First-principles data

## cubic perovskite STO, rhenium substitutional on strontium
hybrid DFT (HSE06) results
distance from the Re atom to its nearest neighbour, O (charge +5): 1.68 Å
displacement of the Re atom from the lattice site (charge +5): 0.86 Å
distance from the Re atom to its nearest neighbour, O (charge +4): 1.68 Å
displacement of the Re atom from the lattice site (charge +4): 0.82 Å
distance from the Re atom to its nearest neighbour, O (charge +2): 1.90 Å
displacement of the Re atom from the lattice site (charge +2): 1.00 Å